DFT results

| formula | space group | functional | result |
|---|---|---|---|
| Sc2Se3 | C2/m | HSE06 + SOC | undoped conductivity over relaxation time (best conducting, 600 K) 3.6e-05 ×10¹⁸ per Ω m s; undoped conductivity over relaxation time (best conducting, 900 K) 0.0039 ×10¹⁸ per Ω m s; undoped conductivity over relaxation time (second, 600 K) 3.4e-05 ×10¹⁸ per Ω m s; undoped conductivity over relaxation time (second, 900 K) 0.0037 ×10¹⁸ per Ω m s; undoped conductivity over relaxation time (third, 600 K) 2.9e-05 ×10¹⁸ per Ω m s; undoped conductivity over relaxation time (third, 900 K) 0.0033 ×10¹⁸ per Ω m s |
| Cu3 Na1 Te2 | No. 166 | HSE06 + SOC | undoped conductivity over relaxation time (a, 600 K) 0.0013 ×10¹⁸ per Ω m s; undoped conductivity over relaxation time (a, 900 K) 0.031 ×10¹⁸ per Ω m s; undoped conductivity over relaxation time (c, 600 K) 0.0011 ×10¹⁸ per Ω m s; undoped conductivity over relaxation time (c, 900 K) 0.029 ×10¹⁸ per Ω m s |